DFT results

r²SCAN predicts that a (100)-oriented surface of SrMg9Al2 (I41/amd) (top layer 2 Mg, then 2 Mg and Al) has a WF of 3.52 eV. r²SCAN gives a (40-1)-oriented surface of Nb2VSe4 (C2/m) (top layer Se, then V and Nb) a WF of 3.73 eV. r²SCAN gives the (001) surface of Sr3Zn3In (Cmcm) (ending in half a plane of SrZn over Sr) a WF of 2.92 eV. r²SCAN gives a (11-20)-oriented surface of Nb3AsTe3 (P63/m) (top layer Te (out of NbTe2), then Nb) a WF of 4.71 eV. r²SCAN gives the (001) surface of La2Pd4P3 (I-4m2) (ending in P over La) a WF of 4.46 eV. r²SCAN predicts that a (10-10)-oriented surface of Li5In4 (P-3m1) (top layer Li2In, then LiIn2) has a WF of 3.45 eV. r²SCAN predicts that a (20-1)-oriented surface of monoclinic BaBiO3 (C2/m) (top layer half a layer of Bi, then O) has a WF of 3.14 eV. r²SCAN gives a (001)-oriented surface of TiFePt2 (I4/mmm) (top layer half a layer of Pt, then TiFe) a WF of 4.50 eV.